DFT results

Task: estimate the HSE06 ΔSCF on r2SCAN geometries result for an O atom (of a hydroxyl; neighbours Ga at 1.86 Å (which has 4 O), Ga at 1.96 Å (5 O); H at 0.994 Å; 0.99 Å from the defect) at interstitial H (charge +1; as a hydroxyl; nearest metals Ga at 2.4 Å, Ga at 2.5 Å, Ga at 2.6 Å, Ga at 2.7 Å and Ga at 3.2 Å) in non-crystalline Ga2O3 (remark: a learned potential made the glass; without the cell's charged background, about 0.2 eV higher per unit of positive charge).
Answer: ΔBE(O 1s) relative to the O mean in the defect-free film 1.45 eV

Task: estimate the RPBE result for the Si adatom on Ca/Si-terminated CrB-type CaSi(001) (ideal cut) (remark: not checked against measurements; this ideal face wouldn't be stable in equilibrium).
Answer: ΔEf^eff vs. stoichiometric bulk at 300 °C 0.13 eV

Task: estimate the r2SCAN+rVV10 result for adsorbed HCl on an isolated S-deficient MoS2 monolayer, one out of every 16 upper-face S atoms being absent (0.72 intact molecules per nm²).
Answer: deformation energy of the surface 0.00 eV, adsorbate strain energy (distortion/interaction analysis) 0.01 eV, interaction energy of adsorbate and substrate frozen in their adsorbed geometries -0.25 eV, nonlocal dispersion component of E_ads -0.14 eV, ΔZPE_ads 0.02 eV and top harmonic vibrational wavenumber of the adsorbate 2748 cm-1

Task: estimate the r2SCAN+rVV10//rev-vdW-DF2 result for SiI3OC(CH3)(CHC(CH3)(O))/IrSi(011) (Si-terminated, cell axes b < a < c) (remark: the same calculation in rev-vdW-DF2 missed its lab check; a lower, chelated state may have been missed).
Answer: adsorption energy E_ads (negative = bound) -2.90 eV and formation energy w.r.t. CH4(g), H2O(g), SiH4(g), HI(g) and H2(g) 0.59 eV

Task: estimate the r2SCAN ΔSCF on HSE06 geometries result for a Si atom (bonded to 1 H at 1.43 Å, 1 O at 1.67 Å and 2 N at 1.71 to 1.75 Å; 3.4 Å into the amorphous Si2N2O from the interface) in a stack of Si2N2O/Si(001) (remark: atoms' shifts narrowly missed their lab check; one small model of the interface; the frozen core made Si's shifts 12% too large in test molecules; includes this model's interface dipole).
Answer: Si 2p binding energy shift relative to the average inside the Si layer 2.51 eV

Q: What does HISS give for Zr on Hf's site in monoclinic HfO2 in P21/c (net spin 0 μB at charge 0 and 1 μB at charge -1) (remark: from an extrapolated curve; such values missed their lab check)?
A: The Franck–Condon shift dFC in charge state -1, from the geometry of charge state 0 is 0.78 eV and the dimensionless Huang–Rhys coupling constant S for the defect relaxing in charge state -1 from its charge 0 geometry is 15.

Task: estimate the r2SCAN+rVV10 result for a free-standing (011) film of 8 cation layers cut from polar orthorhombic (Pca21) Hf0.5Zr0.5O2 (polar axis c, Hf and Zr in alternate planes, with 1 × (O replaced by 2 F) on each face per 37 Å² cell, faces named by its polarization as cut) (remark: not checked against measurements; the film left that phase as it relaxed, and what it became depends on the search).
Answer: cation layer 1–2 spacing change vs. bulk (layer 1 at the positive polar face) -17.1 %, cation layer 2–3 spacing change vs. bulk (layer 1 at the positive polar face) 10.5 %, cation layer 3–4 spacing change vs. bulk (layer 1 at the positive polar face) -4.8 %, cation layer 4–5 spacing change vs. bulk (layer 1 at the positive polar face) 8.2 %, cation layer 5–6 spacing change vs. bulk (layer 1 at the positive polar face) -1.3 % and cation layer 6–7 spacing change vs. bulk (layer 1 at the positive polar face) 8.8 %

Q: What does LAK give for Pt2Mo-type Ni2V in Immm, orthorhombic (r²SCAN geometry, a < b < c setting)?
A: The ρλ along the a axis at constant λ is 4.18 ×10⁻¹⁶ Ω m², the b-axis ρ₀λ figure of merit in the constant-mean-free-path approximation is 6.95 ×10⁻¹⁶ Ω m², the ρ₀λ product along c (constant mean free path approximation) is 20.9 ×10⁻¹⁶ Ω m² and the ρ·λ (constant-MFP model, with ρ taken as 3/Tr σ) is 6.96 ×10⁻¹⁶ Ω m².